{"formula": "Hf2VS6", "sg": "R-3", "case": "(0001)-plane biaxial strain: -3%", "xc": "HSE06+D3(BJ)", "net spin moment [μ_B/atom]": 0.11}
{"formula": "PbSnTeSe", "sg": "Pmm2", "case": "-0.5% strain applied along the [100] axis", "xc": "DFT-HSE06", "a-axis length [Å]": 4.391, "unit-cell parameter b [Å]": 6.282, "c lattice constant [Å]": 9.131, "crystal density [g/cm³]": 7.021, "mean nearest-neighbour distance [Å]": 2.999, "minimum first-shell distance around Te [Å]": 3.066}